Crystal	Symmetry	Method	Crystal density [g/cm3]	measured
PdK3H3	P4_2/mnm	r2SCAN meta-GGA	2.54	-
SrPd2SnSb	P4/nmm	r2SCAN meta-GGA	7.77	-
BaLa2Ru	Pmmn	r2SCAN meta-GGA	5.53	-
Be13Pu	Fm-3c	r2SCAN meta-GGA	4.48	density = 4.36 g/cm³
C14H11O4Rb	C2/c	r2SCAN+rVV10	1.76	-
Ti8O15	P1	r2SCAN+U	4.23	-
IrGaB	Cmcm	r2SCAN meta-GGA	12	-
Rh2UB2C	I4/mmm	r2SCAN meta-GGA	10.7	-